1. clean (100) surface of TiN, RuO4 adsorbed on a full inhibitor layer of methanesulfonic acid (bound by MeSO3H → CH3SO3* + ½ H2; 5.6 per nm²), lateral cell area: 1.78 nm²: optB88-vdW//r2SCAN+rVV10 (remark: not checked against measurements; its electronic state is in doubt; the adsorbed precursor is ionized, so this holds only at about one per cell) molecular adsorption energy (negative if bound) -0.75 eV
2. pristine Cu(111), (cyclopentadienyl)trimethoxohafnium adsorbed on a full inhibitor layer of butanethiol (bound by BuSH → C4H9S* + ½ H2; 6.1 per nm²), lateral cell area: 1.48 nm²: r2SCAN+rVV10 (remark: not checked against measurements) molecular adsorption energy (negative if bound) -0.42 eV
3. pristine Ru(10$\bar{1}$0), MoF6 adsorbed, lateral cell area: 0.92 nm²: RPBE//r2SCAN+rVV10 (remark: not checked against measurements; its electronic state is in doubt; r2SCAN+rVV10's magnetism here may be an artefact) molecular adsorption energy (negative if bound) -1.14 eV
4. pristine W(110), triisobutylaluminium adsorbed on a full inhibitor layer of aniline (bound by aniline → C6H6N* + ½ H2; 2.7 per nm²), lateral cell area: 1.48 nm²: r2SCAN+rVV10 (remark: not checked against measurements) molecular adsorption energy (negative if bound) -1.46 eV
5. amorphous HfO$_2$ with 6.7×10¹⁴ OH/cm², (dimethylamino)dimethyl(3,3,3-trifluoropropyl)silane adsorbed, lateral cell area: 1.19 nm²: HSE06-D3(BJ)//r2SCAN+rVV10 (remark: not checked against measurements; one patch of a glass that a learned potential made) molecular adsorption energy (negative if bound) -1.44 eV
6. dried amorphous SiO2, with strained, exposed Si and 1.4 free OH per nm², (1-ethyl-1,4-cyclohexadiene)(ethylbenzene)ruthenium adsorbed, 1.45 nm² cell: optB88-vdW//r2SCAN+rVV10 (remark: not checked against measurements; a lower, reacted state exists; one patch of a glass that a learned potential made; the slab has a lower form) molecular adsorption energy (negative if bound) -1.23 eV